Calculated properties

wurtzite AlN (space group P6₃mc), germanium-oxygen pair (Ge_Al–O_N), charge -1, spin 1/2, about C1 symmetry, nucleus: Al with 4 N at 1.85 to 1.90 Å, 3.14 Å from the atom with the most spin by r2SCAN on HSE06 geometries (remark: this charge is never the stable one; the isotropic part lacks core polarization) -> isotropic component of the aluminum-27 hyperfine interaction 18.9 MHz, axial part b of the aluminum-27 hyperfine interaction (A∥ = A_iso + 2b) 0.86 MHz